| Compound | Symmetry | System | Functional | Remark | Principal ¹⁷⁷Hf hyperfine value (smallest in size) [MHz] | Principal ¹⁷⁷Hf hyperfine value (middle in size) [MHz] | Principal ¹⁷⁷Hf hyperfine value (largest in size) [MHz] |
|---|---|---|---|---|---|---|---|
| m-HfO2 | - | Si_Hf-Ta_Hf, charge 0, spin 1/2, about C1 symmetry, nucleus: Hf with 7 O at 2.04 to 2.24 Å, 3.46 Å from the atom with the most spin | DFT-HSE06 | hardly checked against measurements for such a metal; the isotropic part lacks core polarization | 13.3 | 13.7 | 16.6 |
| HfZrO4 | Pc | Ga on Hf's site next to a vacancy of O, polar orthorhombic phase, Hf and Zr in alternate (001) planes, charge 0, spin 1/2, on the O site with 2 Hf and 1 Zr at a mean 2.11 Å, about C1 symmetry, nucleus: Hf with 6 O at 2.00 to 2.23 Å, 3.97 Å from the atom with the most spin | DFT-HSE06 | this charge is never the stable one; the isotropic part lacks core polarization | 7.52 | 8.11 | 14.4 |